DFT results

the reaction Rh(cyclo[CCHCHCHCH])(C2H4)2* → Rh(C2H4)2* + cyclo[CCHCHCHCH]* on Rh(111) by harmonic transition-state theory on optB88-vdW//rev-vdW-DF2 (remark: the same calculation in rev-vdW-DF2 missed its lab check on barriers; an adsorbate's ring lies on the surface, and has nearly left its metal; the saddle has no imaginary mode on a rigid slab) → base-10 logarithm of the forward reaction rate constant in s⁻¹ at 200 °C 7.9, base-10 logarithm of the forward reaction rate constant in s⁻¹ at 300 °C 8.8, base-10 logarithm of the forward reaction rate constant in s⁻¹ at 400 °C 9.4